- amorphous In-Ga-Zn oxide (In:Ga:Zn = 5:1:6), In atom (bonded to 6 O; 3.84 Å from the defect) at an O vacancy (charge 0; the missing O was bonded to 1 In, 1 Ga and 1 Zn; nearest metals Zn at 1.5 Å, Ga at 1.7 Å, In at 2.7 Å, Zn at 3.2 Å and Zn at 3.4 Å): r2SCAN (remark: such values missed their lab check, which had only other elements; a learned potential made the glass; it may ionize in a larger cell) ¹¹⁵In quadrupolar coupling constant C_Q 109 MHz, EFG tensor asymmetry 0.68
- alpha-silicon nitride, C replacing N, on the 2a site with 3 Si neighbours at a mean 1.73 Å: G0W0 from r2SCAN + r2SCAN relaxation energies (remark: the host's gap may be too narrow; not converged with the cell's size; not checked against measurements) E(+/0) - E_VBM 1.73 eV, E(0/-) - E_VBM 2.91 eV
- reduced-density amorphous InGaZnO4 (ρ = 4.75 g cm⁻³), In atom (bonded to 5 O at 2.05 to 2.24 Å) (the higher in coupling of 2 such), defect-free, quenched sample 3: LAK on r2SCAN geometries (remark: such values missed their lab check, which had only other elements; a learned potential made the glass) ¹¹⁵In quadrupolar coupling constant C_Q 140 MHz
- P21/c-phase HfO2 doped with aluminum (6.25% of cations), with oxygen vacancies on 1.56% of oxygen sites for charge compensation and on another 3.12% without compensation, stress-free, one quasi-random Hf30Al2O61 cell: r2SCAN (remark: not checked against measurements) mean strain-clamped static permittivity, electronic plus ionic 17.3, tr(ε_∞)/3 4.75, smallest eigenvalue of the static ε_r tensor at zero strain change 14.5, middle principal static relative permittivity at fixed strain 17.7, highest principal static relative permittivity at constant strain 19.6
- glassy Si2N2O, reaction Si-N + HF → Si-F + H-N of one molecule with one Si-N bond, at one 1.75 Å bond picked as typical, with the attacked Si bonded to 1 O and 3 N, and the leaving N to 3 Si at angles of 87° and 134° to the bond: PBE0-D3(BJ) on r2SCAN+rVV10 geometries (remark: a learned potential made the glass; the highest of 3 saddles) calculated transition-state band gap at Γ 5.99 eV
- single N-for-O substitution in an amorphous oxide with cation composition In:Ga:Zn = 4:1:1, at an O site originally bonded to In at 2.12 Å, In at 2.15 Å, In at 2.17 Å, In at 2.20 Å: r2SCAN (remark: a learned potential made the glass; not checked against measurements, and a related check on crystals missed; a single hole may be bound too weakly; one site in one model) E_CBM - E(+/0) 0.25 eV, E_CBM - E(0/-) 0.50 eV, E(+/0) - E_VBM 0.82 eV, E(0/-) - E_VBM 0.57 eV
- clean (110) surface of tungsten, reaction [C2H5S]* + Hf(NMe2)4 → NMe2* + [C2H5S]Hf(NMe2)3 (Hf(NMe2)4 = tetrakis(dimethylamido)hafnium) at a full inhibitor layer of ethanethiol (bound by EtSH → C2H5S* + ½ H2; 6.1 per nm²), less one molecule per cell,, 1.48 nm² cell, gas at 10 Pa: transition-state theory on optB88-vdW//r2SCAN+rVV10 (remark: not checked against measurements; from a constrained structure, not a true saddle; the final products' energy is unknown; with estimated vibrations) base-10 logarithm of the per-site net rate in s⁻¹ at 150 °C, assuming no competing reactions -19.1, base-10 logarithm of the per-site net rate in s⁻¹ at 250 °C, assuming no competing reactions -16.7, base-10 logarithm of the per-site net rate in s⁻¹ at 350 °C, assuming no competing reactions -15.1
- wurtzite GaN alloyed with Mg at 8.33% of the metal sites and O at 8.33% of the non-metal sites, stress-free, one quasi-random Ga44Mg4N44O4 cell, single domain: HSE06 (remark: not checked against measurements) stiffness coefficient C11 343 GPa, stiffness coefficient C12 130 GPa, stiffness coefficient C13 97 GPa, stiffness coefficient C33 366 GPa, stiffness coefficient C44 93 GPa